First-principles data

compound, symmetry, theory, energy above the ground-state hull [meV/atom], cohesive energy per atom [eV per atom], ρ [g/cc], formation energy with SOC [eV per atom]
CaO6Pb2Ra3, P-3m1, r²SCAN, 0.0, 4.73, 8.24, -2.279